In experiments on NaNbO3 (Pbcm), the formation enthalpy is -1315.9 kJ/mol, or -2.7277 eV/atom (298 K). When tetragonal sodium metaniobate (P4/mbm) is calculated with LAK (remark: doubtful: it includes the strain energy of another functional's geometry), the ΔH_f is -2.69 eV/atom. When trigonal Hf1 Se6 V1 Zr1 (P3m1) is calculated with PBE+D3(BJ), the ΔH_f is -1.07 eV/atom. We ran PBEsol on MgZnSe2 (Pmn21) and found that its ΔH_f is -0.93 eV/atom. We ran PBEsol on orthorhombic Ag1 Co1 Sn8 (C222) and found that its ΔH_f is -0.08 eV/atom. When Ti4TaW3C4 (Cm) is calculated with LDA (remark: doubtful: it includes the strain energy of another functional's geometry), the ΔH_f is -0.49 eV/atom. When orthorhombic Co3 Pt1 Si8 (Pmmm) is calculated with revPBE (remark: doubtful: it includes the strain energy of another functional's geometry), the ΔH_f is -0.40 eV/atom. We ran PBEsol on tetragonal Bi2 Ge1 Se2 Te2 (I-4m2) and found that its ΔH_f is -0.10 eV/atom. We ran r2SCAN on Re3MoO12 (Cmmm) (remark: doubtful: it includes the strain energy of another functional's geometry) and found that its ΔH_f is -1.76 eV/atom. We ran WC on monoclinic La1 Na1 O6 Zr2 (Cm) (remark: doubtful: it includes the strain energy of another functional's geometry) and found that its ΔH_f is -3.22 eV/atom. We ran PBEsol on HfWTe8 (P422) (remark: doubtful: it includes the strain energy of another functional's geometry) and found that its ΔH_f is -0.25 eV/atom. When AuNiCd2Pb2 (F222) is calculated with SevenNet-l3i5 (machine-learned potential), the ΔH_f is -0.01 eV/atom. When rhombohedral Ni1 Si4 V3 (R3) is calculated with PBEsol, the ΔH_f is -0.50 eV/atom.